First-principles data

MnLiFrSe2 (I-4m2) was studied in r2SCAN+rVV10, where its effective mass of electrons equals 1.20 m_0.
Ga7Mg12La2 (P-3) was studied in r²SCAN, where its N_5d(EF) of La in states/(eV·La atom) equals 0.59, its N_4f(EF) of La in states/(eV·La atom) equals 0.12, its N_4s(EF) of Ga in states/(eV·Ga atom) equals 0.034 and its N_4p(EF) of Ga in states/(eV·Ga atom) equals 0.72.